Computed values

strontium ruthenium lead oxide (Sr2RuPbO6) in I4/m, No. 87 by PBE (remark: doubtful: it includes the strain energy of another functional's geometry) -> energy of formation -1.71 eV per atom
sodium gold oxide (Na3AuO) in Pm-3m, No. 221 by PW91 -> bulk modulus 32 GPa
Al2AsSb in P3m1, No. 156 by r2SCAN -> calculated smallest direct gap 0.888 eV
SrMg2As2 in P-3m1 by PBEsol -> energy of formation -0.96 eV per atom
TiSSe in P-3m1, No. 164 by PBE (remark: doubtful: it includes the strain energy of another functional's geometry) -> energy of formation -1.11 eV per atom
intermetallic Na3Hg in Fm-3m, No. 225 by PBEsol -> volume 27.3 Å³ per atom
intermetallic TaW2Mo in P2/m, No. 10 by PBEsol -> shortest distance from Mo to its first shell of neighbours 2.739 Å, longest distance from Mo to its first shell of neighbours 2.757 Å
magnesium zinc oxide (Mg3ZnO4) in Imm2, No. 44, -1% strain applied along the [100] axis by PBE -> static permittivity 10.1
Bi3SbSe2Te4, two-dimensional (2D) nanosheet, in-plane εxx = εyy = -0.75% by PBEsol (remark: doubtful) -> ionization potential 5.62 eV
indium gallium aluminum antimonide (In2Ga2AlSb5) in C222, No. 21 by PET-OMAD-S (machine-learned potential) -> shear modulus (Hill average) 23.18 GPa, Young's modulus (Hill average) 59.17 GPa, highest zone-centre vibration of the computed cell 301.0 cm⁻¹, energy relative to the C2 order 0.344 meV/atom, Poisson's ratio (Hill average) 0.276, Vickers hardness (empirical estimate) 3.501 GPa
hafnium zirconium nitride (HfZrN2) in P4mm, No. 99 by rSCAN -> density of states within about 0.4 eV of the Fermi level 0.295 states/eV per atom
In5P2Sb3 in I-4m2, No. 119 by LDA -> energy of formation -0.10 eV per atom
hafnium zirconium oxide (HfZr3O8) in I4/mmm, No. 139 by PBE (remark: doubtful) -> hole mass (harmonic mean over directions) 0.902 m_e
Ga2Al3P3As2 in R3m, No. 160 by PBEsol -> mean electron mass 0.34 electron masses
Li6NBi in P-6m2, No. 187, lattice parameters set to Li6NSb values by PBEsol -> mean distance to the nearest neighbour 2.220 Å, mean distance from the Bi site to its 5 nearest neighbours 2.502 Å
niobium tungsten sulfide (NbWS4) in Cm, No. 8 by PBE+D3(BJ) -> volume 17.8 Å³ per atom